First-principles data

When Na5H4F (R-3m) is calculated with mTASK, the harmonic average of the effective mass of holes over crystal directions is 3.840 m0.
When Ba6ZrSe8 (#225) is calculated with PBEsol, the harmonic average of the effective mass of holes over crystal directions is 0.622 m0, the VRH shear modulus G is 21.57 GPa, the E_VRH is 54.45 GPa, the elastic stiffness constant C11 is 83.38 GPa, the elastic stiffness constant C12 is 15.52 GPa and the elastic stiffness constant C44 is 15.80 GPa.